Simulation summary

* SiCl3I adsorbed on Si-terminated C49-TiSi2(021) (axes a < c < b): rev-vdW-DF2 (remark: this method missed its lab check) chemisorption or physisorption energy (negative if bound) -0.43 eV, formation energy w.r.t. HCl(g) + SiH4(g) + HI(g) + H2(g) -3.43 eV
* adsorbed Cl atom on Rh(211): rev-vdW-DF2 (remark: this method missed its lab check) chemisorption or physisorption energy (negative if bound) -3.88 eV, ΔEf [HCl(g)/H2(g) reference] -1.60 eV
* adsorbed Zn atom on W(110): optB88-vdW//rev-vdW-DF2 (remark: the same calculation in rev-vdW-DF2 missed its lab check) chemisorption or physisorption energy (negative if bound) -1.45 eV, formation energy against Zn(s) -0.39 eV
* PH3 adsorbate on a bare m-HfO2(-111) slab, adsorbed as the whole molecule, 0.76 per square nanometre: rev-vdW-DF2//r2SCAN+rVV10 (remark: not checked against measurements) E_slab+ads − E_slab − E_ads,free -0.68 eV
* AlCl3 adsorbate on a bare germanium (100) substrate, p(2×2) buckled-dimer surface, adsorbed as the whole molecule, 0.78 per square nanometre: rev-vdW-DF2//r2SCAN+rVV10 (remark: the same calculation in r2SCAN+rVV10 missed its lab check; counts from the monomer, though the vapour can be largely dimers) E_slab+ads − E_slab − E_ads,free -1.55 eV
* H2S on clean 4H-SiC(11-20), adsorbed as the whole molecule, 0.93 per square nanometre: RPA+rSE@PBEsol//r2SCAN+rVV10 (remark: this method missed its lab check; at best metastable, as a reacted form is lower in r2SCAN+rVV10) E_slab+ads − E_slab − E_ads,free -1.08 eV
* HBr adsorbed on amorphous SiO2 with 4.1 OH per nm², coverage 0.69 per nm², intact: RPBE-D3//r2SCAN+rVV10 (remark: the same calculation in r2SCAN+rVV10 missed its lab check; one small patch, and a learned potential made the glass; the surface is metastable, as it has a lower form) E_slab+ads − E_slab − E_ads,free -0.42 eV
* H2 adsorbed on Mo(110) precovered with 2.3 C6H6 per nm², 1.75 nm² cell: r2SCAN+rVV10//rev-vdW-DF2 (remark: the same calculation in rev-vdW-DF2 missed its lab check on clean surfaces) chemisorption or physisorption energy (negative if bound) -0.53 eV
* CH3CN adsorbed on the (010) surface of NiSi with mixed Ni/Si termination (lattice parameters b < a < c): optB88-vdW//rev-vdW-DF2 (remark: the same calculation in rev-vdW-DF2 missed its lab check) chemisorption or physisorption energy (negative if bound) -1.73 eV, energy of formation from CH4(g), NH3(g) and H2(g) 1.57 eV
* H2S on Si(100)-(2×1) with each dimer atom capped by a single F, adsorbed as the whole molecule, 0.85 per square nanometre: CCSD(T)-corrected RPA+rSE//r2SCAN+rVV10 (remark: not checked against measurements) E_slab+ads − E_slab − E_ads,free -0.27 eV
* Ir(211) with adsorbed SiH2F2: r2SCAN+rVV10//rev-vdW-DF2 (remark: the same calculation in rev-vdW-DF2 missed its lab check; some starts fell apart, so it may be short-lived) chemisorption or physisorption energy (negative if bound) -0.45 eV, energy of formation from HF(g), SiH4(g) and H2(g) -3.05 eV
* AsH3 adsorbed on amorphous InGaZnO4 with 6.9 OH per nm², coverage 0.86 per nm², intact: HSE06-D3//r2SCAN+rVV10 (remark: not checked against measurements; one small patch, and a learned potential made the glass; the surface is metastable, as it has a lower form) E_slab+ads − E_slab − E_ads,free -0.52 eV
* H2O adsorbed on bare Si0.5Ge0.5(100), with buckled dimers (p(2×2)), coverage 0.82 per nm², intact: RPBE-D3//r2SCAN+rVV10 (remark: the same calculation in r2SCAN+rVV10 missed its lab check; one random arrangement of the alloy) E_slab+ads − E_slab − E_ads,free -0.53 eV
* CH4 on rutile TiO2(110) with a chlorinated surface of 2.6 terminal and 2.6 bridging Cl per nm², adsorbed as the whole molecule, 0.87 per square nanometre: rev-vdW-DF2//r2SCAN+rVV10 (remark: not checked against measurements; depends on the slab's thickness) E_slab+ads − E_slab − E_ads,free -0.24 eV
* HfCl4 on clean GaAs(110), adsorbed as the whole molecule, 0.74 per square nanometre: HSE06-D3//r2SCAN+rVV10 (remark: the same calculation in r2SCAN+rVV10 missed its lab check) E_slab+ads − E_slab − E_ads,free -1.52 eV
* Ni(Me-amd)2 adsorbed on Ni(111), Me-amd: N,N'-dimethylacetamidinate: rev-vdW-DF2 (remark: this method missed its lab check) chemisorption or physisorption energy (negative if bound) -3.37 eV, ΔE_form (ref. Ni(s), CH4(g), NH3(g), H2(g)) 7.07 eV
* atomic H adsorbed on AlN(0001), with three F for every four top Al atoms, 1.00 adsorbates per nm²: r2SCAN+rVV10 (remark: not checked against measurements; the slab has an unscreened polarization field; a bond of the surface opens) E_slab+ads − E_slab − E_ads,free -0.84 eV, ΔE_ads relative to ½ H2(g) 1.50 eV
* ReF6 adsorbed on hydroxylated α-Al2O3(0001), with 15.3 bridging OH per nm², coverage 0.73 per nm², intact: rev-vdW-DF2//r2SCAN+rVV10 (remark: not checked against measurements; a bond of the surface opens) E_slab+ads − E_slab − E_ads,free -0.98 eV
* CH3CH(CH3)OH* on Ru(0001) at an EtCp precoverage of 1.9 nm⁻², periodic surface cell of 1.59 square nanometres: RPBE//rev-vdW-DF2 (remark: the same calculation in rev-vdW-DF2 missed its lab check on clean surfaces) chemisorption or physisorption energy (negative if bound) 0.30 eV
* C2H2 on NH-terminated TiN(111), with 1 ML NH in the next-layer N sites, adsorbed as the whole molecule, 1.08 per square nanometre: vdW-DF2 (remark: not checked against measurements; an idealized termination) E_slab+ads − E_slab − E_ads,free 0.31 eV
* Si(nPr)Cl3 adsorbed on bare monoclinic WO3(001), adsorbed as the whole molecule, 0.92 per square nanometre: r2SCAN+rVV10 (remark: not checked against measurements; at best metastable, as a reacted form is lower in r2SCAN+rVV10) E_slab+ads − E_slab − E_ads,free -0.86 eV
* Al(CH3CH(CH2)CH3)3 adsorbed on Al/Co-terminated CoAl(110) precovered with 3.8 CO per nm², periodic surface cell of 1.6 square nanometres: RPBE//rev-vdW-DF2 (remark: the same calculation in rev-vdW-DF2 missed its lab check on clean surfaces; an adsorbed state may be short-lived; it may split as it lands) chemisorption or physisorption energy (negative if bound) 1.52 eV, shift in adsorption energy vs. the clean surface (positive if weaker) 1.04 eV
* Al(NEt2)3 adsorbed on bare Cu(111), adsorbed as the whole molecule, 0.67 per square nanometre: rev-vdW-DF2 (remark: the same calculation in r2SCAN+rVV10 missed its lab check; counts from the monomer, though the vapour can be largely dimers) E_slab+ads − E_slab − E_ads,free -1.61 eV
* chlorotrimethylsilane on the bare MgO(100) surface, adsorbed as the whole molecule, 0.71 per square nanometre: rev-vdW-DF2//r2SCAN+rVV10 (remark: not checked against measurements; at best metastable, as a reacted form is lower in r2SCAN+rVV10) E_slab+ads − E_slab − E_ads,free -0.38 eV
* AlMe2(OiPr) adsorbed on a free monolayer of MoS2, with one top S in 16 missing, adsorbed as the whole molecule, 0.72 per square nanometre: RPBE-D3//r2SCAN+rVV10 (remark: not checked against measurements; counts from the monomer, though the vapour can be largely dimers) E_slab+ads − E_slab − E_ads,free -0.80 eV
* BuOH adsorbed on hydroxylated monoclinic ZrO2(-111), with 4.5 bridging OH per nm², coverage 0.75 per nm², intact: r2SCAN+rVV10 (remark: not checked against measurements; a bond of the surface opens) E_slab+ads − E_slab − E_ads,free -1.53 eV
* CHF3 on clean Cu2O(111), adsorbed as the whole molecule, 0.81 per square nanometre: rev-vdW-DF2//r2SCAN+rVV10 (remark: not checked against measurements; the surface is metastable, as it has a lower form) E_slab+ads − E_slab − E_ads,free -0.24 eV
* SiMe3Cl adsorbed on β-Si3N4(0001) with 6.0 OH and 6.0 NH per nm², coverage 0.67 per nm², intact: ωB97M-V//r2SCAN+rVV10 (remark: not checked against measurements; the surface is metastable, as it has a lower form) E_slab+ads − E_slab − E_ads,free -0.51 eV
* MoO2Cl2 on clean InP(110), adsorbed as the whole molecule, 0.68 per square nanometre: ωB97M-V//r2SCAN+rVV10 (remark: the same calculation in r2SCAN+rVV10 missed its lab check) E_slab+ads − E_slab − E_ads,free -1.52 eV
* CH3NCCH2 on the mixed aluminum/nickel-terminated NiAl (110) surface: RPBE//rev-vdW-DF2 (remark: the same calculation in rev-vdW-DF2 missed its lab check) chemisorption or physisorption energy (negative if bound) -0.70 eV, energy of formation from CH4(g), NH3(g) and H2(g) 4.67 eV